{"compound": "Ti4SeS", "space_group": "P4mm", "method": "r2SCAN+rVV10", "bulk modulus K [GPa]": 68}
{"compound": "orthorhombic Ba17Ge12KLi9Sc9Si6", "space_group": "Pmm2, #25", "method": "r2SCAN+rVV10", "bulk modulus K [GPa]": 37}
{"compound": "TiO2", "space_group": "I4/m", "method": "r²SCAN", "bulk modulus K [GPa]": 147, "measured": "TiO2 (rutile, P42/mnm): bulk modulus = 224 GPa"}
{"compound": "cubic GaIr8Si3Zn4", "space_group": "Pm-3m, #221", "method": "r²SCAN", "bulk modulus K [GPa]": 265}
{"compound": "orthorhombic BC7Na", "space_group": "Pmm2, #25", "method": "r²SCAN", "bulk modulus K [GPa]": 117}
{"compound": "cubic AgBiLaO11Sb3", "space_group": "P23, #195", "method": "r²SCAN", "bulk modulus K [GPa]": 131}
{"compound": "monoclinic B4MgO10Y2", "space_group": "P2_1/c, #14", "method": "r²SCAN", "bulk modulus K [GPa]": 202}
{"compound": "triclinic B6In5O18Os", "space_group": "P-1, #2", "method": "r²SCAN", "bulk modulus K [GPa]": 183}
{"compound": "tetragonal Cu2O4Sr", "space_group": "I4_1/a, #88", "method": "r2SCAN+U", "bulk modulus K [GPa]": 122}
{"compound": "K2NiF4-type calcium orthogermanate", "space_group": "I4/mmm, #139", "method": "r²SCAN", "bulk modulus K [GPa]": 155}
{"compound": "LaBiO", "space_group": "P4/nmm", "method": "r2SCAN+rVV10", "bulk modulus K [GPa]": 68}
{"compound": "orthorhombic CoPt", "space_group": "Cmcm, #63", "method": "r²SCAN", "bulk modulus K [GPa]": 233}
{"compound": "TiAl2Ge", "space_group": "Pmma", "method": "r²SCAN", "bulk modulus K [GPa]": 108}
{"compound": "B2 HfRh", "method": "r²SCAN", "bulk modulus K [GPa]": 189}
{"compound": "Co15Ge2Si3", "space_group": "Immm", "method": "r²SCAN", "bulk modulus K [GPa]": 209}
{"compound": "tetragonal C5F3Sc8", "space_group": "P-4m2, #115", "method": "r²SCAN", "bulk modulus K [GPa]": 129}
{"compound": "tetragonal Al2CS", "space_group": "I-42d, #122", "method": "r²SCAN", "bulk modulus K [GPa]": 121}
{"compound": "NbV3Re4", "space_group": "I4/mmm", "method": "r²SCAN", "bulk modulus K [GPa]": 294}
{"compound": "BaSnO2", "space_group": "P21/c", "method": "r²SCAN", "bulk modulus K [GPa]": 52}
{"compound": "tetragonal BaSSbTh", "space_group": "P4/nmm, #129", "method": "LDA", "bulk modulus K [GPa]": 69}
{"compound": "orthorhombic CuMgO2", "space_group": "Cmme, #67", "method": "r2SCAN+U", "bulk modulus K [GPa]": 165}
{"compound": "Sc2WO6", "space_group": "P2/c", "method": "r2SCAN+U", "bulk modulus K [GPa]": 187}
{"compound": "monoclinic N2OZr2", "space_group": "C2/c, #15", "method": "GGA-PBEsol", "bulk modulus K [GPa]": 208}
{"compound": "triclinic Be2S24Zn23", "space_group": "P1, #1", "method": "r²SCAN", "bulk modulus K [GPa]": 71}